Calculated properties

- barium aluminum molybdenum oxide (Ba3Al2MoO9) [P-3m1, no. 164]: B3LYP+SOC (remark: without LO-TO splitting) highest-frequency Γ mode without LO–TO splitting 741 cm⁻¹
- FrRbK2OBr2 [I4mm, no. 107]: DFT-r2SCAN (remark: without LO-TO splitting) highest-frequency Γ mode without LO–TO splitting 262 cm⁻¹